P solute occupying an interstice in the Σ9 (114)/[11̄0] symmetric tilt GB of bcc W, one P atom per 0.21 nm² of boundary, pulled along its normal at 0 K with the lateral lattice held, 34-site bicrystal 4.5 Å across at its narrowest with boundaries 13 Å apart / r2SCAN (remark: not checked against measurements) / change in the ideal tensile strength from the clean boundary's -15.5 %